First-principles data

| compound | space group | system | theory | result | experiment |
|---|---|---|---|---|---|
| InAl<sub>5</sub>P<sub>6</sub> | Cm, #8 | - | DFT (PBEsol) | lowest ω<sub>opt</sub>(Γ) (< 0 if imaginary) 80.72 cm⁻¹ | - |
| hexagonal mercury(II) oxide | - | -0.75% biaxial strain in the (0001) plane | PBE+D3(BJ) | a-axis lattice constant 3.622 Å; unit cell dimension c 8.863 Å | unstrained HgO (trigonal, P3121): a = 3.577, c = 8.681 Å |
| AlGa<sub>3</sub>Mg<sub>2</sub>O<sub>8</sub> | Imm2, #44 | v<sub>Mg</sub><sup>×</sup> defect, supercell size: 28 atoms | DFT-LDA | net spin magnetisation per cell 2 μ_B; highest spin moment of any atom 0.309 μ_B | - |
| In3P2Sb | I-4m2 | - | HSE06 hybrid DFT | calculated E<sub>g</sub> 0.72 eV | - |
| nickel monoaluminide (NiAl) | Pmmn, #59 | (001) facet, 10.2 Å thick film | DFT (PBE) | density of electronic states g(E) within roughly 0.2 eV on either side of the Fermi level 0.588 states/eV per atom | - |
| mercuric sulfate (HgSO<sub>4</sub>) | Pmn2<sub>1</sub>, #31 | - | r2SCAN+rVV10 | heat of formation -1.21 eV atom⁻¹ | formation enthalpy = -704.17 kJ/mol (298 K) |
| Sc2Ge2Se5 | P-3m1 | - | rVV10 | a-axis lattice constant 3.971 Å; unit cell dimension c 16.07 Å; ρ 4.768 g cm⁻³; avg. NN distance r<sub>NN</sub> 2.756 Å; mean bond length at the Se site for 3-fold coordination 2.769 Å | - |
| ScBe<sub>5</sub> | P6/mmm, #191 | v<sub>Be</sub><sup>×</sup> defect (6-fold site), scandium-rich, 36 atoms/cell | DFT-LDA | ΔE<sub>f</sub> 1.36 eV | - |